rutile vanadium dioxide in #136 by SevenNet-0 (machine-learned potential) -> min. optical phonon freq. at Γ (imag. as negative) 15.37 cm⁻¹
rutile iron(II) fluoride by DFT-r2SCAN -> min. optical phonon freq. at Γ (imag. as negative) 61.45 cm⁻¹
PtCuAl<sub>3</sub> in #156 by PET-OMat-S (machine-learned potential) -> min. optical phonon freq. at Γ (imag. as negative) 108.9 cm⁻¹
SrCuF<sub>3</sub> in #10 by DFT-PBE -> min. optical phonon freq. at Γ (imag. as negative) 40.14 cm⁻¹
InAl<sub>2</sub>Sb<sub>3</sub> in #119 by DFT (LDA) -> min. optical phonon freq. at Γ (imag. as negative) 47.19 cm⁻¹
Mg<sub>2</sub>PdAg in #123, +3.6% biaxial strain parallel to (110) by DFT-PBE -> min. optical phonon freq. at Γ (imag. as negative) 75.01 cm⁻¹
Cr<sub>2</sub>BiBr<sub>2</sub>I in #25 by DFT (LDA) -> min. optical phonon freq. at Γ (imag. as negative) 47.06 cm⁻¹
YGa3 in Pm-3m by PET-OMAD-S (machine-learned potential) -> min. optical phonon freq. at Γ (imag. as negative) 86.33 cm⁻¹
Pb<sub>2</sub>NbTiO<sub>6</sub> in #123 by SevenNet-0 (machine-learned potential) -> min. optical phonon freq. at Γ (imag. as negative) -60.56 cm⁻¹
AgCuAl<sub>2</sub> in #10, -2.4% biaxial strain parallel to (001) by EAM (force field) (remark: doubtful: it relaxed to a cell whose proportions differ from the given one's by over 8%) -> min. optical phonon freq. at Γ (imag. as negative) 83.18 cm⁻¹
Cr<sub>2</sub>HfAlN<sub>4</sub> in #10 by PET-OMat-S (machine-learned potential) -> min. optical phonon freq. at Γ (imag. as negative) 146.3 cm⁻¹
TiCo<sub>2</sub>Al in #123 by SevenNet-l3i5 (machine-learned potential) -> min. optical phonon freq. at Γ (imag. as negative) 148.3 cm⁻¹
Cd<sub>2</sub>Zn in #139 by PET-OMAD-S (machine-learned potential) -> min. optical phonon freq. at Γ (imag. as negative) 54.18 cm⁻¹
gallium selenide, 2D slab, ε<sub>biax</sub> = +1.6% in plane by PBE+D4 -> min. optical phonon freq. at Γ (imag. as negative) 53.96 cm⁻¹
SnSi<sub>4</sub>C<sub>5</sub> in #156 by MACE-MPA-0 (machine-learned potential) -> min. optical phonon freq. at Γ (imag. as negative) 91.02 cm⁻¹
VZn<sub>3</sub> in #221, -1.5% biaxial strain parallel to (001) by WC -> min. optical phonon freq. at Γ (imag. as negative) 168.2 cm⁻¹